Computed values

Crystal; Symmetry; Case; Method; Remark; Surface energy [J/m²]
CdHgZn3Te5; R3m; (11-20) surface, 4.4 Å film; BEEF-vdW; doubtful: it includes the strain energy of another functional's geometry; 0.17
(110) Sc4AsSe4 surface; I4/m, #87; 12.0 Å film; r2SCAN+rVV10; doubtful: it includes the strain energy of another functional's geometry; 1.10
(11-20) Sc2InSe surface; R-3m, #166; 5.4 Å film; HISS; doubtful: it includes the strain energy of another functional's geometry; 1.08
(110) B19 TiPt surface; Pmma, #51; 7.1 Å film; HSE06; doubtful: it includes the strain energy of another functional's geometry; 1.89
(11-20) Co3Ag surface; P-6m2, #187; 7.7 Å film; HSE06; doubtful: it includes the strain energy of another functional's geometry; 0.98
(101) Pd3Al surface; I4/mcm, #140; 4.4 Å film; r2SCAN+SOC; doubtful: it includes the strain energy of another functional's geometry; 1.55
(001) TaTi4C5 surface; I4/m, #87; 4.3 Å film; HSE06; doubtful: it includes the strain energy of another functional's geometry; 2.03
(101) La2Y4Sn3O2 surface; I4/mmm, #139; 4.6 Å film; MACE-MPA-0 (machine-learned potential); -; 0.79
SrAg3Ga2; C2/m; (110) surface, 12.4 Å film; r2SCAN+D4; doubtful: it includes the strain energy of another functional's geometry; 1.03
(11-20) SrLaCu2As2 surface; P-3m1, #164; 4.2 Å film; PBEsol; -; 1.14
BaPtZn; P-6m2; (11-20) surface, 13.2 Å film; HSE06; doubtful: it includes the strain energy of another functional's geometry; 0.66
(10-11) SrLa2 surface; P-3m1, #164; 18.6 Å film; PBEsol; -; 0.65